Calculated properties

Q: What does one-shot HSE06 on r2SCAN+rVV10 orbitals and geometries give for a slab model of the tetragonal ZrO<sub>2</sub> (101) surface (P42/nmc, free-standing, 6 cation layers) (indexed on a 3.6 × 3.6 × 5.2 Å cell, bare, doped with 1 Mg for Zr and 1 O vacancy per 45 Å² cell, dopants in the middle layers) (remark: not checked against measurements; the doped film is only metastable; includes a rearrangement of a face)?
A: The Mg dopant solution energy vs. rock-salt MgO taken in and monoclinic ZrO<sub>2</sub> expelled is 1.070 eV per Mg.

Task: estimate the BEEF-vdW on rescaled rev-vdW-DF2 geometries result for substitutional Ir at a site 3.7 Å below the Cu(110) surface (remark: the same calculation in rev-vdW-DF2 missed its lab check on pure metals).
Answer: substitution energy of Ir for Cu relative to bulk Ir and bulk Cu 0.19 eV

Task: estimate the r2SCAN on HSE06 geometries result for Hf on Y's site next to Zr on Y's site in cubic Y2O3 in Ia-3 (charge +1, spin 1/2, on the Y site with 6 O at a mean 2.28 Å and the Y site with 6 O at a mean 2.28 Å, about C1 symmetry, nucleus: Hf with 6 O at 2.09 to 2.13 Å, part of the defect, 4.04 Å from the atom with the most spin) (remark: hardly checked against measurements for such a metal; the isotropic part lacks core polarization).
Answer: ¹⁷⁷Hf isotropic hyperfine parameter a<sub>iso</sub> 18.6 MHz and ¹⁷⁷Hf anisotropic hyperfine parameter b (A∥ = a + 2b) 0.26 MHz

Task: estimate the HSE06 on r2SCAN geometries result for Si<sub>3</sub>N<sub>4</sub> in P31c (α-Si3N4-type structure, in tension along [10-10], other stresses relaxed) (remark: on a coarse k-mesh that may miss the band edges).
Answer: band gap at the r2SCAN maximum stress 2.80 eV

Task: estimate the rev-vdW-DF2 result for the band of the bend of CH bonded to two C and Pt (mixed with the C-C stretch of CH bonded to two C and Pt; the 3rd highest in wavenumber of 5 such; 3 modes per cell) at the reacting site after the step Pt(MeCp)Me3 → C9H15Pt* + H* (Pt(MeCp)Me3 dissociates at a C-H bond of the ring's methyl) on Ru(0001) + 1/4 ML O (hcp hollows, 2×2) (1.0 nm² cell) (remark: not checked against measurements; the product may have lower forms).
Answer: infrared intensity per cell for polarization perpendicular to the surface 15 km/mol

Task: estimate the HISS result for interstitial C in 3C-SiC in F-43m (net spin 0 μB at charge +2 and 1 μB at charge +1) (remark: such values missed their lab check).
Answer: energy released on relaxing charge state +2 from the equilibrium geometry of charge state +1 to its own 0.61 eV, Huang–Rhys factor in charge state +2, starting from the geometry of charge state +1 9.3, 1D effective phonon energy ħΩ, charge +2, +2/+1 CCD 62 meV, energy released on relaxing charge state +1 from the equilibrium geometry of charge state +2 to its own 0.61 eV, Huang–Rhys factor in charge state +1, starting from the geometry of charge state +2 8.9 and 1D effective phonon energy ħΩ, charge +1, +2/+1 CCD 64 meV

Task: estimate the r2SCAN result for a Pd substitutional on Mo (PdMo) in Mo<sub>3</sub>Al in Pm-3n.
Answer: QTAIM atomic charge q(Pd) -1.25 e, magnetic moment on the Pd atom 0 Bohr magnetons, defect relaxation volume 0.8 Å3, minimum Pd-Mo distance 2.56 Å and minimum Pd-Al distance 2.73 Å

Task: estimate the r2SCAN+rVV10 result for MeOH adsorbed on AlN(10-10), with one OH on each top Al and one H on each top N (coverage 1.08 per nm², intact) (remark: the surface is metastable, as it has a lower form).
Answer: net QTAIM charge of the adsorbate -0.01 e and adsorption-induced vacuum level shift -0.19 eV

Task: estimate the r2SCAN+rVV10 result for a gain peak (mostly the C-H stretch of CH bonded to two C and Ir) in the infrared difference spectrum (after less before, reacting groups only, field normal to the surface, 20 cm-1 line width) of the step O-H* + Ir(MeCp)(chd) → O-Ir(chd)* + MeCpH (chd = 1,3-cyclohexadiene) on alpha-cristobalite SiO<sub>2</sub> (101) surface carrying 4.9 × 10¹⁴ single silanols/cm² (1.6 nm² cell) (remark: not checked against measurements; the product may have lower forms).
Answer: increase in infrared intensity per cell (equivalent single line of the same height) 6.5 km/mol

Q: What does r2SCAN+rVV10 give for CO adsorbed on Si(100)-(2×1), with one Br on each dimer atom (coverage 0.85 per nm², intact)?
A: The net QTAIM charge of the adsorbate is -0.01 e and the adsorption-induced vacuum level shift is -0.01 eV.

Q: What does HSE06 on r2SCAN geometries give for a Ga atom (with a share of the trapped electrons; neighbours O at 1.87, 1.88 and 1.95 Å; nearest metal Zn at 2.39 Å; 1.68 Å from the defect) at an O vacancy (charge 0; the missing O was bonded to 2 Ga and 1 Zn; nearest metals Ga at 1.7 Å, Zn at 1.9 Å, Ga at 2.9 Å, Ga at 3.0 Å and Ga at 3.6 Å) in amorphous Ga-Zn oxide (Ga:Zn = 1:1) (remark: such values missed their lab check; a learned potential made the glass; includes a lasting rearrangement of the glass)?
A: The ⁷¹Ga quadrupole coupling constant (C_Q) is 22.2 MHz and the EFG asymmetry parameter η is 0.87.

Task: estimate the PBEsol result for a single tungsten adatom on Mo(110) whose surface layer is a quarter Zn (remark: not checked against measurements; the added element's arrangement is assumed).
Answer: hopping diffusion barrier E<sub>hop</sub> along the lowest-barrier direction 1.687 eV and exchange diffusion barrier with a surface atom 1.091 eV

Q: What does r2SCAN give for a single-layer NbOI<sub>2</sub> sheet with the NbOI<sub>2</sub>-type lattice (at +4% strain along the halogen-bridged axis with the other axis held, relaxed from a polar start) (remark: not checked against measurements)?
A: The lattice constant along the metal-oxygen chain axis is 3.916 Å, the lattice parameter along the halide-bridged direction is 7.852 Å, the thickness between the outermost atomic planes is 4.51 Å, the Δd<sub>M</sub>–M, long minus short metal–metal distance across the halogen bridges is 1.321 Å, the in-plane 2D electric polarization is 127 pC/m and the effective charge from the dipole moment per metal atom divided by its polar displacement is 9.3 e.

Q: What does r2SCAN+rVV10 give for polar orthorhombic HfO<sub>2</sub> (space group 29) with a cation-site Ti fraction of 6.25% ((001) film at +1% biaxial strain, one quasi-random Hf30Ti2O64 cell, uniform polarization reversal with the polar and spacer layers swapping roles) (remark: this method missed its lab check; the path passes a structure below both polar states; real films switch at far lower fields)?
A: The ideal coercive field from the steepest point of the switching energy profile, forward is 31.6 MV/cm and the E<sub>c</sub> (intrinsic, max. path slope, backward) is 28.3 MV/cm.

Q: What does HSE06 ΔSCF on r2SCAN+rVV10 geometries give for a C atom (in C2H3O2, which has no bond to the surface; bonded to 3 H and C) of reacted acetic acid (split into C2H3O2 (with no bond to the surface) and H (on N)) on GaN(10-10), with one NH2 on each top Ga and one H on each top N (coverage 1.01 per nm²) (remark: not checked against measurements; other products may be lower)?
A: The C 1s core-electron binding energy shift (ΔCEBE) relative to C bound to 3 H and C in an isolated AcOH molecule is -2.38 eV.

Q: What does rev-vdW-DF2 give for substitutional N at the Zr site 1.1 Å below the Si-terminated ZrSi<sub>2</sub>(021) surface (axes c < a < b, N relaxes off the site) (remark: metastable, as a structure with a displaced host atom lies lower)?
A: The shortest d(N–Zr) is 2.20 Å.

Q: What does PBEsol give for the nonpolar orthorhombic Pbcn polymorph of HfO<sub>2</sub> at cation fractions of 9.38% Ga and 9.38% V (stress-free, one quasi-random Hf26Ga3V3O64 cell) (remark: not checked against measurements)?
A: The shortest pseudocubic lattice parameter is 4.844 Å, the intermediate edge length of the pseudocubic cell is 5.116 Å and the longest pseudocubic lattice parameter is 5.667 Å.

Task: estimate the G0W0@r2SCAN + r2SCAN relaxation energies result for a P substitutional on Mg (PMg) in normal spinel MgAl<sub>2</sub>O<sub>4</sub> (remark: the host's gap may be too narrow; not converged with the cell's size; not checked against measurements).
Answer: acceptor ionization energy (0/1-) 6.36 eV

Q: What does r2SCAN molecular dynamics give for the recoil ejection of In from the surface of bare bixbyite In2O3(111) (kick along the outward normal to the In atom, which has 5 In-O bonds to the surface and lies 0.87 Å below the highest atom, 1.78 nm² cell at 0 K) (remark: not checked against measurements; it probably comes clear as an ion, and the cost of making it neutral is counted; from the kinematics of one elastic head-on hit from behind, so not a sputtering threshold)?
A: The minimum He ion energy needed to transfer the threshold recoil energy is 117 eV, the minimum Ne ion energy needed to transfer the threshold recoil energy is 30.1 eV, the minimum Ar ion energy needed to transfer the threshold recoil energy is 20.0 eV, the minimum Kr ion energy needed to transfer the threshold recoil energy is 15.7 eV, the minimum Xe ion energy needed to transfer the threshold recoil energy is 15.4 eV and the threshold electron energy for knock-on ejection is 528 keV.

Q: What does rev-vdW-DF2 give for AlH<sub>3</sub>* → AlH<sub>2</sub>* + H* on Pt(111)?
A: The Al-H bond length in the transition state (breaking bond) is 2.48 Å, the modulus of the imaginary harmonic frequency of the transition structure on a rigid slab is 239 cm-1, the Bader charge on the adsorbate in the transition state (net) is 1.38 e and the ZPE difference between transition state and initial state is -0.04 eV.

Q: What does HSE06 on r2SCAN geometries give for a Zn atom (bonded to 4 O; 3.88 Å from the defect) at an O vacancy holding one H (charge -1; as H on metal; the missing O was bonded to 1 Ga and 3 Zn; nearest metals Zn at 1.6 Å, Zn at 1.8 Å, Ga at 1.9 Å, Zn at 2.0 Å and In at 3.4 Å) in amorphous InGaZnO<sub>4</sub> (remark: such values missed their lab check; a learned potential made the glass; metals trap two of the electrons, and in HSE06 such forms are almost never as stable as charge +1)?
A: The electric quadrupole interaction constant C_Q(⁶⁷Zn) is 15.5 MHz.

Q: What does r2SCAN give for an O atom (bonded to 2 In and 2 Ga; 3.36 Å from the defect) at an O vacancy (charge 0; the missing O was bonded to 1 In, 1 Ga and 2 Zn; nearest metals Ga at 1.3 Å, Zn at 1.8 Å, Zn at 1.9 Å, In at 2.4 Å and In at 3.3 Å) in amorphous In-Ga-Zn-O (In:Ga:Zn = 2:3:1) (remark: not checked against measurements; a learned potential made the glass; with the core hole its sign may differ)?
A: The initial-state O 1s core-level binding energy shift relative to the O average in the defect-free film is 0.64 eV and the initial-state oxygen 1s core-electron binding energy minus that of the same atom without the defect is -0.18 eV.

Task: estimate the r2SCAN with half a core hole result for an O atom (neighbours Ga at 1.87 Å (which has 3 O), Ga at 1.88 Å (5 O), Ga at 1.98 Å (5 O); 3.06 Å from the defect) at an O vacancy (charge 0; the missing O was bonded to 3 Ga; nearest metals Ga at 1.4 Å, Ga at 1.6 Å, Ga at 2.0 Å, Zn at 3.4 Å and Ga at 3.5 Å) in amorphous gallium zinc oxide with an atomic Ga:Zn ratio of 2:1 (1 eV broadening, energy scale calibrated to ZnO's measured peak) (remark: such values missed their lab check; a learned potential made the glass).
Answer: O K-edge absorption onset at a cross section of 0.25 Mb 531.70 eV, absorption-weighted mean photon energy ⟨E⟩ at the O K edge from 528 to 548 eV 539.42 eV, X-ray absorption peak energy E<sub>p</sub> (O K edge, 1st of 4 peaks) 536.2 eV, energy position of oxygen K-edge XANES peak 2 of 4 538.4 eV, position of the 3rd of 4 oxygen K-edge X-ray absorption peaks 540.9 eV and O K-edge XAS peak position (4th of 4 peaks) 546.0 eV

Q: What does r2SCAN+rVV10 on rescaled PBEsol geometries give for atomic Cl_ads on the (111) face of Rh in Fm-3m (unreconstructed, with the B step (close-packed, with a triangular microfacet), on the vicinal (332) surface with terraces 12.3 Å wide, one Cl per 8.0 Å of step, with Cl at the step, in an fcc hollow, bonded to 2 Rh of the step's edge and 1 Rh of the terrace) (remark: not checked against measurements; run without spin, though the metal is nearly magnetic)?
A: The ΔE vs. lowest-energy terrace site is -0.16 eV.

Q: What does r2SCAN+rVV10 give for Ga-substituted Pbca Hf<sub>0.5</sub>Zr<sub>0.5</sub>O<sub>2</sub> (antipolar orthorhombic), Ga/(all cations) = 12.5%, compensating O vacancy site fraction = 3.12% (clamped to the polar phase's (001) plane at +2% biaxial strain, in its own lowest orientation, one quasi-random Hf14Zr14Ga4O62 cell) (remark: not checked against measurements)?
A: The shortest pseudocubic lattice parameter is 4.900 Å, the intermediate edge length of the pseudocubic cell is 5.115 Å and the longest pseudocubic lattice parameter is 5.356 Å.

Task: estimate the ωB97M-V//ωB97X-D3(BJ) result for the gas-phase dissociation SeMePh → SeMe + Ph (remark: not checked against measurements).
Answer: bond dissociation energy D_0 3.11 eV

Q: What does transition-state theory on PBEsol with r2SCAN+rVV10's prefactor give for an isolated Ir adatom at the A-type step (square microfacet) of Re(0001) (remark: the same calculation in r2SCAN+rVV10 missed its lab check on barriers)?
A: The k<sub>hop</sub>,down per path (T = 25 °C) is 4.6e-06 s⁻¹, the k<sub>hop</sub>,down per path (T = 100 °C) is 0.017 s⁻¹, the k<sub>hop</sub>,down per path (T = 250 °C) is 200 s⁻¹ and the k<sub>hop</sub>,down per path (T = 400 °C) is 37000 s⁻¹.

Q: What does r2SCAN+rVV10 give for GaMe3 adsorbed on bare tetragonal W2N(001), of the β-Mo2N type (coverage 0.68 per nm², intact) (remark: the surface is metastable, as it has a lower form; at best metastable, as a reacted form is lower in r2SCAN+rVV10)?
A: The adsorption-induced deformation energy of the surface is 0.28 eV, the energy cost of distorting the adsorbate from its free geometry to its adsorbed geometry is 0.87 eV, the interaction energy of adsorbate and substrate frozen in their adsorbed geometries is -2.73 eV and the nonlocal correlation contribution to the adsorption energy (dispersion) is -0.63 eV.

Q: What does r2SCAN give for the Zn-Si pair (ZnGa–SiIn) in CuAu-type In<sub>0.5</sub>Ga<sub>0.5</sub>As (In and Ga in alternate (001) planes (the real alloy is mostly random), charge 0)?
A: The As QTAIM charge (single atom, 4.3 Å from the defect centre, lower-valued of 2 site types there) is -0.76 e, the Bader charge on a single As atom at 4.3 Å from the defect centre, the higher of 2 distinct values there is -0.70 e, the Bader charge on a single Ga atom at 4.6 Å from the defect centre is 0.68 e, the Bader charge on a single In atom at 5.4 Å from the defect centre is 0.70 e and the Ga Bader charge averaged over 2 atoms located 5.4 Å from the center of the defect is 0.68 e.

Q: What does G0W0@ωB97X-D3(BJ)//ωB97X-D3(BJ) give for gaseous SiMe2(OSiMe3) (name: dimethyl(trimethylsiloxo)silicon) (remark: not checked against measurements)?
A: The binding energy of occupied level 13, counted from the highest, with levels of like energy grouped is 17.7 eV, the binding energy of occupied level 14, counted from the highest, with levels of like energy grouped is 22.1 eV, the binding energy of occupied level 15, counted from the highest, with levels of like energy grouped is 22.8 eV and the binding energy of occupied level 16, counted from the highest, with levels of like energy grouped is 30.0 eV.

Q: What does ωB97M-V/SMD//B3LYP-D4 give for the aqueous oxidation of the Si-As bond of SiH2(OH)-AsH2 (a cluster model of arsenic-doped silicon) by H2O2 with NH3 (3 further explicit waters, etchant at 1 mol/L, its parts already together, multistep oxidation) (remark: this method missed its lab check; the change with temperature is unreliable)?
A: The activation free energy at 80 °C (largest rise from the reactants or any earlier minimum) is 68.2 kJ mol⁻¹ and the log10 k (Eyring, per bond, k in s⁻¹, 80 °C, 1 M preassociated etchant) is 2.8.

Q: What does HSE06-D3(BJ)//r2SCAN+rVV10 give for the etch step SOCl2(g) → Cl (on 1 Hf) + SOCl (on 1 Hf and 1 O), with the surface's O-Hf formed, and Hf-O parted (SOCl2 breaking its S-Cl bond) on bare amorphous HfO2 (1.19 nm² cell) (remark: not checked against measurements; one patch of a glass that a learned potential made)?
A: The binding energy of the reactant on the surface before reaction (negative if bound) is -1.46 eV and the ΔE from the separated reactants to the product is -3.03 eV.